First-principles data

With r2SCAN+rVV10, we obtain for (0001)-oriented wurtzite Al0.67Sc0.33N between short-circuited titanium-terminated TiN(111) electrodes (8 cation planes thick, ordered alloy with zigzag chains of the rarer cation, rock-salt TiN strained to fit the film, abrupt single-domain model, polarized from bottom to top, with one N vacancy in the layer of cation plane 2 from the bottom, one per 55 Å², neutral cell, planes counted from the interface that the polarization points away from) (remark: not checked against measurements; the electrode is strained by up to 5.6%) an average Bader charge of the cations in cation plane 1 of 2.11 e, an average Bader charge of the cations in cation plane 2 of 1.99 e, an average Bader charge of the cations in cation plane 3 of 2.22 e, an average Bader charge of the cations in cation plane 4 of 2.22 e, an average Bader charge of the cations in cation plane 5 of 2.23 e and an average Bader charge of the cations in cation plane 6 of 2.23 e.
With r2SCAN+rVV10, we obtain for a shorted capacitor of tetragonal (P4mm) KNbO3 (001) between VN(001) electrodes (17 cation planes thick, ending in KO, rock-salt VN strained to fit the film, started as one domain, polarity named as it started, planes counted from the interface that the polarization points away from) (remark: not checked against measurements; the film split into two opposed domains, so its polarization and field are only means) an average Bader charge of the cations in cation plane 1 of 0.81 e, an average Bader charge of the cations in cation plane 2 of 2.72 e, an average Bader charge of the cations in cation plane 3 of 0.83 e, an average Bader charge of the cations in cation plane 4 of 2.80 e, an average Bader charge of the cations in cation plane 5 of 0.83 e and an average Bader charge of the cations in cation plane 6 of 2.82 e.
With r2SCAN+rVV10, we obtain for a short-circuited Mo(110)/wurtzite Al0.67Sc0.33N(0001)/Mo(110) capacitor (8 cation planes thick, ordered alloy with zigzag chains of the rarer cation, bcc Mo strained to fit the film, single domain, with Ga in place of all the outermost cations at its top interface, polarized toward the top interface, planes counted from the interface that the polarization points away from) (remark: not checked against measurements) an average Bader charge of the cations in cation plane 1 of 2.20 e, an average Bader charge of the cations in cation plane 2 of 2.24 e, an average Bader charge of the cations in cation plane 3 of 2.24 e, an average Bader charge of the cations in cation plane 4 of 2.24 e, an average Bader charge of the cations in cation plane 5 of 2.24 e and an average Bader charge of the cations in cation plane 6 of 2.24 e.